First-principles data

According to HSE, Sc,Cl-codoped t-Hf0.5Zr0.5O2 (P42/nmc) with 6.25% Sc on the cation sublattice and 3.12% Cl on the anion sublattice (stress-free, one quasi-random Hf15Zr15Sc2O62Cl2 cell) (remark: not checked against measurements; the tetragonal cell is distorted, and is tetragonal only on average) has a computed electronic band gap (counting any defect levels) of 5.45 eV. According to HSE06 on r²SCAN+rVV10 geometries, polar orthorhombic (space group No. 29) HfO2 co-substituted with Al (12.5% of cation sites) and Si (6.25% of cation sites) plus compensating O-site vacancies (3.12% of O sites) (stress-free, one quasi-random Hf26Al4Si2O62 cell) (remark: not checked against measurements) has a computed electronic band gap (counting any defect levels) of 5.49 eV. According to r²SCAN+rVV10, calcium- and germanium-codoped wurtzite GaN, with 4.17% and 4.17% of cation sites occupied, respectively (stress-free, one quasi-random Ga44Ca2Ge2N48 cell) (remark: the same calculation in HSE06 missed its lab check) has a computed electronic band gap (counting any defect levels) of 2.18 eV. At the HSE06 on r²SCAN+rVV10 geometries level, lanthanum and niobium co-doped HfO2, monoclinic P21/c polymorph, 6.25% and 6.25% of cation sites respectively (clamped to the polar phase's (001) plane at -2% biaxial strain, in its own lowest orientation, one quasi-random Hf28La2Nb2O64 cell) (remark: not checked against measurements) shows a computed electronic band gap (counting any defect levels) of 4.56 eV. At the HSE06 on r²SCAN+rVV10 geometries level, Ba/Mo co-substituted Pca2₁ HfO2 (Ba on 6.25% of cation sites, Mo on 6.25% of cation sites) (stress-free, one quasi-random Hf28Ba2Mo2O64 cell) (remark: not checked against measurements) shows a computed electronic band gap (counting any defect levels) of 2.97 eV. At the r²SCAN+rVV10 level, ZrO2 + 6.25 at.% Al + 6.25 at.% V (cation basis), orthorhombic Pbca, antipolar (stress-free, one quasi-random Zr28Al2V2O64 cell) (remark: not checked against measurements) shows a computed electronic band gap (counting any defect levels) of 1.99 eV. At the LDA level, 4 layers of GaSe stacked AbbA BccB CbbC BaaB (anion sites in capitals) (sites lettered from the bottom, anions in capitals) (remark: not checked against measurements) shows a computed electronic band gap of 1.21 eV. According to r²SCAN+rVV10, a PtSSe (S-Pt-Se from the bottom) on SnS2 bilayer with the SnS2 layer on AbC and the PtSSe layer on BcA sites (sites lettered from the bottom, anions in capitals, strained to a common lattice) (remark: not checked against measurements) has a computed electronic band gap of 1.24 eV. At the HSE06 on r²SCAN+rVV10 geometries level, h-BN-like BeO with 16.7% Mg substitution on the cation sublattice, layers constrained to be planar (stress-free, one quasi-random Be40Mg8O48 cell) (remark: this method missed its lab check) shows a computed electronic band gap (counting any defect levels) of 6.98 eV. At the r²SCAN+rVV10 level, hexagonal AlN (layered, sheets fixed flat) with an average Y cation-site occupancy of 8.33% and the dopants in successively filled adjacent layers perpendicular to c (stress-free, Al44Y4N48 cell) (remark: the same calculation in HSE06 missed its lab check) shows a computed electronic band gap (counting any defect levels) of 3.10 eV. At the HSE06 on r²SCAN+rVV10 geometries level, wurtzite ZnO with Be on 25% of the cation sites ((0001) film at +3% biaxial strain, one quasi-random Zn36Be12O48 cell, uniform polarization reversal through the layered hexagonal structure) shows a computed electronic band gap (at the transition state) of 3.47 eV. According to HSE06 on r²SCAN+rVV10 geometries, Fe-substituted wurtzite AlN (4.17% cation-site substitution) (stress-free, one quasi-random Al46Fe2N48 cell, uniform polarization reversal through the layered hexagonal structure) has a computed electronic band gap (at the transition state) of 2.67 eV.